According to r2SCAN on HSE06 geometries, Pt on Ga's site in zinc-blende GaP [F-43m] (charge +1, spin 1, about Cs symmetry, nucleus: P with 1 Pt at 2.32 Å and 3 Ga at 2.37 to 2.41 Å, 2.32 Å from the atom with the most spin, mean of 2 alike) (remark: the ground state is unsure; the isotropic part lacks core polarization) has an isotropic ³¹P hyperfine coupling constant of 71.7 MHz and a ³¹P dipolar HFC A_dip (A∥ = A_iso + 2A_dip) of 28.5 MHz.